Computed values

Crystal & Theory & Remark & Result \\
\hline
P4/mmm MnGa(001) on F-43m TaRuSb(100) & r²SCAN+rVV10 with HSE06 band edges & this method failed a lab check: a barrier's change between two metals on one substrate & n-type SBH 0.65 eV; p-type SBH 0.59 eV \\
HfO₂ with a crystalline Nb₃Mo overlayer, with 7 interfacial O atoms per nm² & r2SCAN & a learned potential made the glass; this method failed its lab check & effective work function 3.964 eV \\
Co₂FeAl(110)/Ba₃As₂O₈(01-12) interface & r²SCAN+rVV10 with HSE06 band edges & this method failed a lab check: a barrier's change between two metals on one substrate & n-type SBH 1.88 eV; p-type SBH 4.39 eV \\
Ba₂TiO₄(10-1) on a cubic LaAlO₃(110) substrate & r²SCAN+rVV10 with HSE06 band edges & - & VBO (Ba₂TiO₄ relative to LaAlO₃) -0.76 eV; CBO (Ba₂TiO₄ relative to LaAlO₃) 0.14 eV \\
PdTe₂/AlGaN₂(0001) & r2SCAN & - & interface energy E_int 1.54 J/m² \\
P63/mmc Cr2AlC(0001) on I23 Bi12SiO20(100) & r²SCAN+rVV10 & this method failed a lab check: work of separation & work of separation (WoS) 2.76 J/m² \\
Pt₂Si(112) on top of FeCo(110) & r²SCAN+rVV10 & - & work of separation (WoS) 3.99 J/m²; minimum interfacial distance 2.49 angstrom; contact potential across the interface 0.32 eV \\
Fm-3m HfO2(110) on P-4m2 CdZnTe2(112) [zincblende (110)] & r²SCAN+rVV10 & - & work of separation (WoS) 0.80 J/m²; minimum interfacial distance 1.87 angstrom; interfacial dipole energy -1.70 eV \\